DFT results

Formula & Symmetry & Theory & Volume [Å³/atom] \\
\hline
Ni$_{5}$PbAs (nickel lead arsenide) & P4/mmm & PBEsol & 13.1 \\
LiCaAs (lithium calcium arsenide) & Pnma & r2SCAN & 20.5 \\
B8P2As2Bi3Sb & Pm & PBEsol & 16.0 \\
ordered CdSe$_{0.5}$Te$_{0.5}$ & Pmn2$_{1}$ & LDA & 30.5 \\
CaOCl & C2/m & HSE06+D3 & 19.9 \\
Zr-Ni compound Zr$_{8}$Ni & I4/mmm & PBEsol & 20.5 \\
LaAuSi (lanthanum gold silicide) & Cmcm & HSE06 & 23.3 \\
ThCr2Si2-type TbFe2Ge2 & I4/mmm & PET-OMat-S (machine-learned potential) & 16.2 \\